* monoclinic ZrO2(-111) hydroxylated to 4.5 bridged OH groups/nm², surface Zr atom (bonded to 6 O, and to N of the adsorbate; 1.3 Å below the adsorbate-free surface's top heavy atom) beside the adsorbed product of the step O-H* + O-Zr(NMe2)3* → (O)2Zr(NMe2)2* + HNMe2 (earlier: Zr(NMe2)4 binds at O-H and loses NMe2 as HNMe2), coverage 0.75 × 10¹⁴ cm⁻²: r2SCAN ΔSCF on r2SCAN+rVV10 geometries (remark: its lab check passed, but had no case like this; the product may have lower forms; less sure for a transition metal in a compound) Zr 3d5/2 core-level shift with respect to the substrate line -0.12 eV, initial-state Zr 3d5/2 chemical shift referenced to the substrate signal -0.09 eV, final-state contribution to the Zr 3d5/2 core-level shift relative to the substrate peak -0.03 eV
* hydroxylated α-Al2O3(0001), with 15.3 bridging OH per nm², Zr atom (in Cl2Zr; bonded to 2 Cl, and to 3 O of the surface) of the adsorbed product of the step O-H* + O-ZrCl3* → (O)2ZrCl2* + HCl (earlier: ZrCl4 binds at O-H and loses Cl as HCl), coverage 0.73 per nm²: PBEsol ΔSCF on r2SCAN+rVV10 geometries (remark: not checked against measurements; the product may have lower forms; less sure for a transition metal in a compound) Zr 3d5/2 core-level shift with respect to Zr bound to 4 Cl atoms in gaseous ZrCl4 -3.41 eV
* clean W(110), Zr atom (bonded to 4 N) of intact adsorbed Zr(NMe2)4, coverage 0.88 × 10¹⁴ cm⁻²: r2SCAN ΔSCF on r2SCAN+rVV10 geometries (remark: not checked against measurements; at best metastable, as a reacted form is lower; less sure for a transition metal in a compound) core-level Zr 3d5/2 binding-energy shift (relative to Zr bonded to 4 N in gaseous Zr(NMe2)4, after adding the adsorbate-free surface's work function) -0.55 eV, initial-state part of the Zr 3d5/2 shift (relative to Zr bonded to 4 N in gaseous Zr(NMe2)4, after adding the adsorbate-free surface's work function) 2.06 eV, final-state (screening) part of the Zr 3d5/2 shift (relative to Zr bonded to 4 N in gaseous Zr(NMe2)4, after adding the adsorbate-free surface's work function) -2.61 eV
* Si0.5Ge0.5(100) passivated with OH on the Si end and H on the Ge end of every dimer, switching sides from one dimer to the next in the row, Zr atom (in C8H25N4Zr; bonded to 4 N, and to O of the surface) of reacted Zr(NMe2)4 (turned into C8H25N4Zr (with H from the slab, on O)), coverage 0.82 × 10¹⁴ cm⁻²: r2SCAN ΔSCF on r2SCAN+rVV10 geometries (remark: not checked against measurements; one random arrangement of the alloy; other products may be lower; less sure, as electrons probably drifted into a level that the hole pulls down; less sure for a transition metal in a compound) core-level binding-energy shift of Zr 3d5/2 with respect to Zr bonded to 4 N in Zr(NMe2)4 vapor -0.30 eV, final-state (screening) part of the Zr 3d5/2 shift (relative to Zr bonded to 4 N in gaseous Zr(NMe2)4) -1.09 eV
* α-cristobalite SiO2(101) with 4.9 single silanols per nm², Zr atom (bonded to 4 O, and to O of the surface) of intact adsorbed Zr(OiPr)4, coverage 0.61 per nm²: PBEsol ΔSCF on r2SCAN+rVV10 geometries (remark: not checked against measurements; at best metastable, as a reacted form is lower; less sure for a transition metal in a compound) core-level Zr 3d5/2 binding-energy shift (relative to Zr bonded to 4 O in gaseous Zr(OiPr)4) -0.02 eV
* clean Al(111), Zr atom (bonded to 4 N, and to 2 Al of the surface) of intact adsorbed Zr(NMe2)4, coverage 0.91 × 10¹⁴ cm⁻²: RPBE ΔSCF on r2SCAN+rVV10 geometries (remark: not checked against measurements; less sure for a transition metal in a compound) core-level Zr 3d5/2 binding-energy shift (relative to Zr bonded to 4 N in gaseous Zr(NMe2)4, after adding the adsorbate-free surface's work function) -0.76 eV
* bare (100)-oriented germanium surface with asymmetric dimers in a primitive (2×2) pattern, Zr atom (bonded to 3 N and 5 C) of intact adsorbed ZrCp(NMe2)3, coverage 0.78 × 10¹⁴ cm⁻²: r2SCAN ΔSCF on r2SCAN+rVV10 geometries (remark: not checked against measurements; less sure, as electrons probably drifted into a level that the hole pulls down; less sure for a transition metal in a compound) Zr 3d5/2 core-level binding-energy shift relative to Zr bonded to 3 N and 5 C in gaseous ZrCp(NMe2)3 1.24 eV, final-state (screening) part of the Zr 3d5/2 shift (relative to Zr bonded to 3 N and 5 C in gaseous ZrCp(NMe2)3) -1.92 eV